Simulation summary

The (010) face of monoclinic AgZnInTe3 (space group Cm) (4.5 Å slab) was studied in HSE06 hybrid DFT, where its ionization potential equals 5.7 eV.
Within rVV10, a 2D slab of triclinic Bi4Sb2S2Te7 (space group P1) (number of layers: 2) (remark: doubtful) is found to have an ionization potential of 5.4 eV.
The (100) face of monoclinic Na2CN2 (space group C2/m) (9.5 Å slab) was studied in r²SCAN+D3(BJ), where its ionization potential equals 4.3 eV.
Within HSE06 hybrid DFT, the (11-20) surface of PbAl2ZrO6 (space group P-3m1) (5.2 Å film) is found to have an ionization potential of 5.2 eV.